Computed values

HfRhPtSi (I4̄m2) by PBEsol (remark: without LO-TO splitting) -> maximum zone-center phonon frequency (no LO-TO splitting) 289 cm⁻¹